Computed values

compound & symmetry & method & mean atomic volume [Å^3/atom] \\
\hline
MgFe3O4 & Pm-3m & r2SCAN & 9.7 \\
TiMo2Ge6 & C222 & PBEsol & 15.0 \\
V8Mo3 & No. 12 & r2SCAN & 13.8 \\
AgHg2GaSe4 & No. 121 & r2SCAN & 27.2 \\
In6Al2Sb3P3As2 & No. 8 & r2SCAN & 28.3 \\
Mo2PtPd6 & C2/m & PET-OMat-S (machine-learned potential) & 15.3 \\
B5As3Sb2 & No. 5 & r²SCAN+D3(BJ) & 15.1 \\
LaNi4Si2 & I4/mcm & r2SCAN & 13.9 \\
Lu2GeTe & No. 122 & r2SCAN & 35.5 \\
Cd4Ge4As3P5 & No. 8 & PET-OMAD-S (machine-learned potential) & 23.8 \\
Ru2Ni2Cu & P-3m1 & HSE06 & 12.1 \\
Ba4Pd4Li3AgZn4 & No. 160 & r2SCAN & 24.6 \\